Computed values

WMoS2Se2 (space group P-6m2), Te at the S position, 1-in-8 replacement
functional: r2SCAN+D3(BJ)
length of lattice vector a: 3.253 Å
c-axis lattice parameter: 12.92 Å
average distance from the dopant site to its 3 nearest neighbors: 2.702 Å
per-atom volume change ΔV/V0: 3.109 %

PdAgZn2 (space group Fm-3m), (110) surface, 6.5 Å film
functional: HISS
workfunction: 4.59 eV

SrPuO4 (11-20) (space group R-3m), film 7.8 angstroms in thickness
functional: r2SCAN
electron affinity (EA): 4.10 eV

SrCu3Ge2 (110) (space group C2/m), film 7.8 angstroms in thickness
functional: PBEsol
specific surface energy: 1.16 J/m^2

Co4Sb4TeS3 (space group P1)
functional: PBEsol+DMFT
maximum dynamically screened moment of a d shell in the paramagnetic state: 0.096 Bohr magnetons
maximum instantaneous local moment of a d shell: 1.361 Bohr magnetons
quasiparticle mass enhancement: 1.234

Ti4C2GeSn (11-20) (space group P-6m2), film 6.2 angstroms in thickness
functional: vdW-DF
workfunction: 3.16 eV

BaMg6Al2 (space group P4/mmm), Au at the Mg position (14-fold site), doped with 8.33% gold
functional: HSE06
density of states within about 0.4 eV of the Fermi energy: 0.382 states/eV per atom

SrPdBi2O6 (space group R3), Te at the Bi position (site 2 of 2), 1-in-8 replacement
functional: DSH
remark: doubtful: the cells may differ in a second way, such as a distortion that only some of them made, so their differences needn't come from the stated change
calculated maximum bandgap in the neighbourhood of the Fermi energy: 1.600 eV
calculated energy of the lowest unoccupied state relative to the highest occupied state: 0.000 eV